MnCu₃ (P4/mmm) by DFT-PBE (remark: not the ground state) => volume per atom 12.5 Å³ per atom
ordered AlSe₀.₅S₀.₅ (R3m) by optB88-vdW => lowest Γ-point phonon frequency excluding acoustic modes (imaginary reported as negative) 73.38 cm-1
chalcopyrite silver aluminium diselenide, under biaxial strain of +3% in the (110) plane, other dimensions fixed by PBE+D3(BJ) => strain energy 16.59 meV atom⁻¹, mean in-plane normal stress in the tension-positive convention 3.390 GPa
Ti₃VSi₈ (Amm2) by DFT (LDA) => electronic DOS in a window of about ±0.4 eV centered on the Fermi energy 0.367 states/eV per atom